Calculated properties

Within DFT-PBEsol, hexagonal manganese germanide (Mn₂Ge) in P6₃/mmc (shear strain of +3% between the [0001] and [11-20] directions) is found to have a lowest Γ-point phonon frequency excluding acoustic modes (imaginary reported as negative) of -59.49 cm⁻¹.
Within HSE06+D3(BJ), trigonal SbSe in P-3m1 is found to have a lowest Γ-point phonon frequency excluding acoustic modes (imaginary reported as negative) of 21.98 cm⁻¹.
Within rVV10, MoPtSe4 in P-6m2 is found to have a lowest Γ-point phonon frequency excluding acoustic modes (imaginary reported as negative) of 19.43 cm⁻¹.
Within DFT (r2SCAN), MgPt5As in P4/mmm is found to have a lowest Γ-point phonon frequency excluding acoustic modes (imaginary reported as negative) of 72.58 cm⁻¹.
BaMgC2O6 in R-3 was studied in HSEsol, where its lowest Γ-point phonon frequency excluding acoustic modes (imaginary reported as negative) equals 36.32 cm⁻¹.
Within PET-MAD-S 1.6 (machine-learned potential), cubic rubidium magnesium mercury fluoride (Rb₂MgHgF₆) in Fm-3m is found to have a lowest Γ-point phonon frequency excluding acoustic modes (imaginary reported as negative) of 61.77 cm⁻¹.
orthorhombic Mn₂B₂Si in Cmmm (ε_biax = -1.6% in the (001) plane) was studied in DFT (r2SCAN), where its lowest Γ-point phonon frequency excluding acoustic modes (imaginary reported as negative) equals 196.6 cm⁻¹.
cubic perovskite MoBaO₃ in Pm-3m (uniaxial [001] strain of +1%, laterally clamped) was studied in HSE12s, where its lowest Γ-point phonon frequency excluding acoustic modes (imaginary reported as negative) equals 145.6 cm⁻¹.
monoclinic Zn₂Rb₂OSe₂ in C2/m (-2% strain applied along the [100] axis) was studied in DFT (r2SCAN), where its lowest Γ-point phonon frequency excluding acoustic modes (imaginary reported as negative) equals 69.50 cm⁻¹, its average high-frequency dielectric constant equals 4.362 and its zero-frequency electronic refractive index (directional average) equals 2.088.
rhombohedral RbMg₄P₂Bi in R-3m was studied in DFT (r2SCAN), where its lowest Γ-point phonon frequency excluding acoustic modes (imaginary reported as negative) equals 54.86 cm⁻¹.
orthorhombic TeO₂ in Aea2 was studied in HSE06+D3(BJ), where its lowest Γ-point phonon frequency excluding acoustic modes (imaginary reported as negative) equals -35.09 cm⁻¹.
orthorhombic As₂GeO₅ in Cmc2₁ was studied in DFT (r2SCAN), where its lowest Γ-point phonon frequency excluding acoustic modes (imaginary reported as negative) equals 47.75 cm⁻¹, its average high-frequency dielectric constant equals 3.521 and its zero-frequency electronic refractive index (directional average) equals 1.876.
Within r2SCAN+D3(BJ), rhombohedral AuK₃SeS in R3c is found to have a lowest Γ-point phonon frequency excluding acoustic modes (imaginary reported as negative) of 50.30 cm⁻¹, an average high-frequency dielectric constant of 3.473, a zero-frequency electronic refractive index (directional average) of 1.863 and a ne − no of 0.347.
Within vdW-DF-C09, cubic cesium sodium mercury fluoride (Cs₂NaHgF₆) in Fm-3m (at 4 GPa) is found to have a lowest Γ-point phonon frequency excluding acoustic modes (imaginary reported as negative) of 75.64 cm⁻¹.
Within hybrid DFT (HSE06), trigonal rubidium lithium iridium bromide (Rb₂LiIrBr₆) in P-3m1 is found to have a lowest Γ-point phonon frequency excluding acoustic modes (imaginary reported as negative) of 16.91 cm⁻¹.
trigonal sodium lithium vanadium sulfide (NaLiV₂S₄) in P-3m1 was studied in PET-OMAD-S (machine-learned potential), where its lowest Γ-point phonon frequency excluding acoustic modes (imaginary reported as negative) equals 64.80 cm⁻¹.